We ran r2SCAN meta-GGA on interstitial W (W_{i}) diffusion in zircon-type ZrSiO4 (path: the lowest for long-range travel along one line, charge +2) (remark: a change of spin could lower the barrier; the supercell may bias an open shell's anisotropy; not checked against measurements) and found that its lowest eigenvalue of the saddle-point elastic dipole tensor relative to the orientation-averaged ground state (positive for lattice expansion) is -3.9 eV, its ΔP2 (ΔP1 ≤ ΔP2 ≤ ΔP3), principal values of the saddle-point elastic dipole minus the orientation-averaged ground-state dipole, positive = expansive is 3.7 eV and its largest eigenvalue of ΔPij = Pij(saddle) − ⟨Pij(ground state)⟩ averaged over orientations (positive for lattice expansion) is 10.6 eV.
We ran r2SCAN meta-GGA on diffusion of the Ni_{Ta}-v_{Ta} complex in rocksalt TaC (path: the lowest for long-range travel) (remark: a rival form or path lies close; not checked against measurements) and found that its lowest eigenvalue of the saddle-point elastic dipole tensor relative to the orientation-averaged ground state (positive for lattice expansion) is 2.3 eV, its ΔP2 (ΔP1 ≤ ΔP2 ≤ ΔP3), principal values of the saddle-point elastic dipole minus the orientation-averaged ground-state dipole, positive = expansive is 12.2 eV and its largest eigenvalue of ΔPij = Pij(saddle) − ⟨Pij(ground state)⟩ averaged over orientations (positive for lattice expansion) is 25.9 eV.
We ran DFT (PBEsol) on S migration by the vacancy mechanism in HfO2 (Pca21) (path: the lowest for long-range travel along one line, on O's site, paired with a vacancy of O, charge 0) (remark: a rival form or path lies close; not checked against measurements) and found that its lowest eigenvalue of the saddle-point elastic dipole tensor relative to the orientation-averaged ground state (positive for lattice expansion) is -2.1 eV, its ΔP2 (ΔP1 ≤ ΔP2 ≤ ΔP3), principal values of the saddle-point elastic dipole minus the orientation-averaged ground-state dipole, positive = expansive is 14.6 eV and its largest eigenvalue of ΔPij = Pij(saddle) − ⟨Pij(ground state)⟩ averaged over orientations (positive for lattice expansion) is 19.9 eV.
We ran RPBE on diffusion of the In_{Pt}-v_{Pt} complex in Pt (path: the lowest for long-range travel) (remark: the same calculation in PBEsol missed its lab check) and found that its lowest eigenvalue of the saddle-point elastic dipole tensor relative to the orientation-averaged ground state (positive for lattice expansion) is -0.9 eV, its ΔP2 (ΔP1 ≤ ΔP2 ≤ ΔP3), principal values of the saddle-point elastic dipole minus the orientation-averaged ground-state dipole, positive = expansive is 3.2 eV and its largest eigenvalue of ΔPij = Pij(saddle) − ⟨Pij(ground state)⟩ averaged over orientations (positive for lattice expansion) is 9.7 eV.
When diffusion of the Zn_{Ag}-v_{Ag} complex in Ag (path: the lowest for long-range travel) is calculated with RPBE (remark: a rival form or path lies close; the same calculation in PBEsol missed its lab check), the lowest eigenvalue of the saddle-point elastic dipole tensor relative to the orientation-averaged ground state (positive for lattice expansion) is -0.1 eV, the ΔP2 (ΔP1 ≤ ΔP2 ≤ ΔP3), principal values of the saddle-point elastic dipole minus the orientation-averaged ground-state dipole, positive = expansive is 0.4 eV and the largest eigenvalue of ΔPij = Pij(saddle) − ⟨Pij(ground state)⟩ averaged over orientations (positive for lattice expansion) is 4.0 eV.
When diffusion of the Sc_{Mg}-v_{Mg} complex in MgO (path: the lowest for long-range travel, charge -1) is calculated with HSE06 hybrid DFT (remark: not checked against measurements), the lowest eigenvalue of the saddle-point elastic dipole tensor relative to the orientation-averaged ground state (positive for lattice expansion) is -4.5 eV, the ΔP2 (ΔP1 ≤ ΔP2 ≤ ΔP3), principal values of the saddle-point elastic dipole minus the orientation-averaged ground-state dipole, positive = expansive is -2.1 eV and the largest eigenvalue of ΔPij = Pij(saddle) − ⟨Pij(ground state)⟩ averaged over orientations (positive for lattice expansion) is 18.9 eV.
When O migration by the interstitial mechanism in diamond-cubic Ge (Fd-3m) (path: the lowest for long-range travel, charge 0) is calculated with r2SCAN meta-GGA (remark: this method missed its lab check), the lowest eigenvalue of the saddle-point elastic dipole tensor relative to the orientation-averaged ground state (positive for lattice expansion) is -8.8 eV, the ΔP2 (ΔP1 ≤ ΔP2 ≤ ΔP3), principal values of the saddle-point elastic dipole minus the orientation-averaged ground-state dipole, positive = expansive is 0.6 eV and the largest eigenvalue of ΔPij = Pij(saddle) − ⟨Pij(ground state)⟩ averaged over orientations (positive for lattice expansion) is 5.8 eV.